Rh growth on Rh(111) by thermal ALD with sequential exposures to Rh(hexafluoroacetylacetonate)(CO)$_{2}$ and CH$_{3}$OH, doses: 10 Pa for 2 s then 100 Pa for 10 s, with 5 s purges, hfac: hexafluoroacetylacetonate by a mean-field microkinetic model on optB88-vdW//rev-vdW-DF2 (worse than guessing on published processes) (remark: this model missed its lab check; the model has no sink for the precursor's carbon, so any that stays limits growth; no growth of Rh, with solid C favoured; that may be false, as this functional puts deposition too far uphill; not yet steady) => net Rh GPC at 100 °C 0.0059 atoms/nm²